Computed values

an O vacancy with 2 N in place of 2 O beside it near the interface of orthorhombic Hf0.5Zr0.5O2(100) on amorphous SiO2 (0.3 Å into the orthorhombic Hf0.5Zr0.5O2 from interface 1) was studied in TASK (remark: one site in one model; the defect moves or rebonds away from this site; the same calculation in HSE06 missed its lab check), where its trap energy above the o-Hf0.5Zr0.5O2 valence band maximum, +6/+5 transition equals 0.73 eV.
Within TASK, an O-vacancy–2F complex near the interface of an orthorhombic Hf0.5Zr0.5O2(100) layer on amorphous Al2O3 (0.7 Å into the amorphous Al2O3 from interface 1) (remark: one site in one model; a metastable level in HSE06; the glass itself may hold the carrier; involves a charge at which the stack's own anions bond to each other; the same calculation in HSE06 missed its lab check) is found to have a trap energy above the o-Hf0.5Zr0.5O2 valence band maximum, +2/+1 transition of 0.83 eV.